compound & space group & system & theory & remark & result \\
\hline
C1 N3 Ti3 V1 & No. 38 & - & WC & - & electronic DOS in a window of about ±0.2 eV centered on the Fermi energy 0.429 states/eV per atom \\
Ag3 Sb1 & No. 59 & +3% biaxial strain in the (010) plane, other dimensions held & DFT (PBEsol) & - & electronic DOS in a window of about ±0.2 eV centered on the Fermi energy 0.247 states/eV per atom; energy difference ΔE with respect to the unstrained lattice 19.97 meV per atom; average in-plane stress (tensile positive) 5.258 GPa \\
Al1 Be3 Bi2 P1 & No. 187 & - & r2SCAN meta-GGA & - & electronic DOS in a window of about ±0.2 eV centered on the Fermi energy 0.224 states/eV per atom \\
LaFe3Si2 & P6/mmm & - & WC & not the ground state & electronic DOS in a window of about ±0.2 eV centered on the Fermi energy 1.138 states/eV per atom; spin polarisation near the Fermi level -61.05 %; largest atomic spin magnetic moment 1.265 Bohr magnetons \\
Ag1 Ga2 Ge2 Mg1 & No. 156 & - & AM05 & - & electronic DOS in a window of about ±0.2 eV centered on the Fermi energy 0.362 states/eV per atom \\
Al2 Cu5 Rh1 & No. 166 & - & DFT (PBE) & - & electronic DOS in a window of about ±0.2 eV centered on the Fermi energy 0.313 states/eV per atom \\
ordered Ta₀.₅Nb₀.₅As₀.₅P₀.₅ & No. 44 & +1% biaxial strain in the (100) plane & r2SCAN meta-GGA & doubtful: the k-mesh, or the interpolation on it, may be too coarse & electronic DOS in a window of about ±0.2 eV centered on the Fermi energy 0.137 states/eV per atom \\
TiW & Pm-3m & +1% biaxial strain in the (001) plane & r2SCAN meta-GGA & - & electronic DOS in a window of about ±0.2 eV centered on the Fermi energy 1.623 states/eV per atom; mean Fermi speed 4.534 10⁵ m/s; energy difference ΔE with respect to the unstrained lattice 1.573 meV per atom; average in-plane stress (tensile positive) 1.503 GPa \\
Co2 Fe3 Pt1 & No. 123 & - & LDA (VWN) & - & electronic DOS in a window of about ±0.2 eV centered on the Fermi energy 0.791 states/eV per atom; spin polarisation near the Fermi level -55.68 %; largest atomic spin magnetic moment 2.794 Bohr magnetons \\
Bi2 Pb1 Sn1 & No. 160 & - & PBE+D3(BJ) & doubtful: the k-mesh, or the interpolation on it, may be too coarse & electronic DOS in a window of about ±0.2 eV centered on the Fermi energy 0.556 states/eV per atom; mean Fermi speed 9.834 10⁵ m/s \\
Cu1 Se1 & No. 186 & - & DFT (PBEsol) & - & electronic DOS in a window of about ±0.2 eV centered on the Fermi energy 0.711 states/eV per atom; mean Fermi speed 5.000 10⁵ m/s; total energy with respect to the P63/mmc structure 12.39 meV per atom \\
Cr1 Fe1 Si2 & No. 4 & +1.5% uniaxial strain along [100] & DFT (PBEsol) & - & electronic DOS in a window of about ±0.2 eV centered on the Fermi energy 0.929 states/eV per atom; spin polarisation near the Fermi level 2.69 %; largest atomic spin magnetic moment 0.405 Bohr magnetons; energy difference ΔE with respect to the unstrained lattice 2.267 meV per atom; stress along the uniaxial loading direction (positive for tension) 4.221 GPa \\